C14H12Cl2N2O2Os (space group C2/c)
functional: r2SCAN+rVV10
formation enthalpy: -0.25 eV per atom

KBa4Cl10 (space group C2/m)
functional: r2SCAN+rVV10
m*_DOS (electrons): 8.0 m_0
CB effective density of states at room temperature: 5.6e+20 cm^-3
splitting between the lowest CB and the next like-spin CB: 4.61 eV
separation between E_c↑ and E_c↓: 4.69 eV
hole eff. mass: 30 m_0
DOS effective mass m*_DOS (holes): 5.3 m_0

Nb3Pt4Al2 (space group C2/m)
functional: DFT (r2SCAN)
unscreened Drude plasma frequency ħω_p: 4.27 eV
smallest principal value of unscreened ħω_p: 2.69 eV
LSPR quality factor −ε′/ε″ (λ = 633 nm): 0.08
total solar absorptance of an opaque surface: 39 %
daylight transmittance of a 10 nm film: 16 %
average interband ε₂ between 800 and 2500 nm: 41

YIrSn3 (space group I4mm)
functional: DFT (r2SCAN)
density of states at the Fermi level with spin-orbit coupling: 0.27 per eV per atom